First-principles data

According to r²SCAN, La3Co2Cu in P21/c has an energy of formation of -0.01 eV/atom.

At the r²SCAN level, intermetallic Sc4FePd in C2/c shows an energy of formation of -0.28 eV/atom.